DFT-PBEsol predicts that AlB2-type yttrium diboride (P6/mmm) (ε = +1.5% along [1$\bar{1}$00], all other strain components zero) has an average nearest-neighbor distance of 2.158 Å, a shortest B–X distance (X in the first shell) of 1.891 Å and a maximum first-shell bond length around boron of 1.927 Å.
DFT-PBEsol gives a 2D sheet of GeS (germanium(II) sulfide) a calculated energy band gap of 1.3 eV.